We ran PBEsol on r2SCAN geometries on a primary Mo recoil in MoS₂ (2H polytype, bonded to 6 S, 150-atom cell at 0 K, at r2SCAN+rVV10's lattice, kicked along [-1 0.73 0.27 -0.02], 55° from pointing at a bonded neighbour, on a line that passes 0.8 Å from the Mo atom 3.1 Å ahead, one trajectory after a recoil of 42.8 eV) (remark: not checked against measurements; run without spin, though a magnetic state lies lower) and found that its stored energy of the relaxed damage is 8.89 eV.